compound, space group, functional, density of states within about 0.4 eV of the Fermi level [states/eV per atom]
Sn4TiSe8Te2, P3m1, vdW-DF-C09, 0.315